When SbTiO3 (space group #160) is calculated with PBEsol, the formation energy is -2.08 eV per atom. We ran HSE06 on Nb4Ru5Cu (space group #12) and found that its formation energy is -0.33 eV per atom.